First-principles data

Compound  Space group  Theory  Lightness (L*)  CIE a*  b* value  Colour coordinate C* (CIELAB)
Sr2Ca5Sn3N2  Cmmm  r2SCAN  69  -4  2  5
Pa3Pd2Si4  C2/m  r2SCAN  77  -1  5  5
Sc2TiPd5  #55  r2SCAN  75  0.00  2  2
Ta4SnB3  #194  r2SCAN  75  -3  0.00  3